DFT results

BaGa2Te4 in Cccm | r2SCAN | heat of formation: -1.0 eV per atom
CeFePN in P4/nmm | r2SCAN | heat of formation: -1.2 eV per atom
CsScS3 in P21/c | r2SCAN | heat of formation: -1.6 eV per atom
LaPS in Pnma | r²SCAN+rVV10 | heat of formation: -1.9 eV per atom
Th2Ge in I4/mcm | r2SCAN | heat of formation: -0.6 eV per atom
GeSiO4 in I-4 | HSE06 | heat of formation: -2.3 eV per atom
Th3IrAl3Si2 in P-62m | r2SCAN | heat of formation: -0.7 eV per atom
HgHfF6 in R-3 | r2SCAN | heat of formation: -3.1 eV per atom
BaLaIn2 in I4/mmm | r2SCAN | heat of formation: -0.6 eV per atom
Nb2O5 in C2 | r2SCAN | heat of formation: -2.9 eV per atom [lab value: Nb2O5 (phase not stated): formation enthalpy -1905 kJ/mol, or -2.821 eV/atom (298 K)]
LiCaAl6 in Fm-3m | r2SCAN | heat of formation: -0.1 eV per atom
BaSrAl4 in F-43m | PBE | heat of formation: -0.2 eV per atom
Lu2O(CO3)2 in P42/m | r2SCAN | heat of formation: -2.5 eV per atom
rock-salt RhH, no spin | r2SCAN | heat of formation: 0.1 eV per atom
HgIn2NbF6 in P-3 | r²SCAN+rVV10 | heat of formation: -2.4 eV per atom
Ta2AlC MAX phase | r²SCAN+rVV10 | heat of formation: -0.6 eV per atom